Simulation summary

DD-PBE0 on HSE06 geometries run on monoclinic ZrO2, F-for-O substitution adjacent to a F-for-O substitution (FO–FO), charge +1, spin 1/2, on the O site with 3 Zr at a mean 2.09 Å and the O site with 3 Zr at a mean 2.09 Å, about C1 symmetry, nucleus: Zr with 7 O at 2.07 to 2.27 Å, 3.28 Å from the atom with the most spin (remark: hardly checked against measurements for such a metal; much of the isotropic part may be the PAW potential's error; the isotropic part is numerically unsure by about 3 MHz; the orbital term is left out, and may be large; the isotropic part lacks core polarization) finished: a_iso(⁹¹Zr) = 22.8 MHz